DFT results

MnF3 (space group P6/m) / r²SCAN+U+rVV10 / K_0 72 GPa